{"formula": "Cd4ZnS4Se", "sg": "R3m", "case": "(11-20) surface, 4.1 Å film", "xc": "GGA-PBEsol", "surface formation energy [J/m^2]": 0.35}
{"formula": "Hf2Zr3C2N3", "sg": "I4/mmm", "xc": "HSE", "density of states N(E) averaged over approximately EF ± 0.2 eV [states/eV per atom]": 0.205}
{"formula": "Cs5HF4", "sg": "I4/m", "case": "(110)-oriented surface, 6.7 Å thin film", "xc": "HSE", "ionization potential (IP) [eV]": 3.80}
{"formula": "Heusler MnCo2Sn", "case": "substitutional Rh impurity at the Co site (RhCo), sublattice concentration 1/16", "xc": "GGA-PBEsol", "lattice constant a [Å]": 5.924, "average bond length at the dopant site (8 nearest neighbors) [Å]": 2.615, "per-atom volume change ΔV/V0 [%]": 1.190}
{"formula": "NiCu2Zn3", "sg": "P4/mmm", "case": "(110) surface, 7.5 Å film", "xc": "GGA-PBEsol", "vacuum work function [eV]": 4.52}
{"formula": "Pt4NiCu5", "case": "(100) film, about 13 Å thick (on the ordered crystal's own axes)", "xc": "HSE", "calculated band gap [eV]": 0.00}
{"formula": "MnAu2Ga", "sg": "Fm-3m", "case": "(110)-oriented surface, 8.9 Å thin film", "xc": "WC", "density of states N(E) averaged over approximately EF ± 0.2 eV [states/eV per atom]": 0.452, "spin polarisation near the Fermi level [%]": -27.75, "largest single-site spin moment (m_max) [μ_B]": 4.343}
{"formula": "Y3MnAl3Si2", "sg": "P-62m", "case": "(10-10) surface, 5.9 Å film", "xc": "HSE03", "remark": "not the ground state; doubtful", "vacuum work function [eV]": 3.08}